{"compound": "dissociation of adsorbed H₂O into adsorbed OH and H on Ru(101̄5)", "method": "rev-vdW-DF2", "TS O···H distance (bond cleavage) [angstrom]": 1.33, "TS imaginary mode frequency with a frozen slab (absolute value) [1/cm]": 1314, "transition-state net Bader charge of the adsorbate [e]": -0.33, "ZPVE correction to the forward barrier height [eV]": -0.21}